| compound | space group | system | functional | remark | binding energy (positive for attraction) [eV] |
|---|---|---|---|---|---|
| Mo (molybdenum) | No. 229 | substitutional-interstitial Cl-N pair (Cl on the Mo site), pair at 3.79 Å in a cell of 108 lattice sites, no bridging host atoms, 6 Mo in the first shell of N | DFT-r2SCAN | not checked against measurements; the interaction reaches far, so further shells and periodic images may matter | 0.316 |
| Ru (ruthenium) | No. 194 | substitutional-interstitial Si-O pair (Si on the Ru site), pair at 1.67 Å in a cell of 96 lattice sites, no bridging host atoms, 3 Ru in the first shell of O | DFT-r2SCAN | not checked against measurements | 1.323 |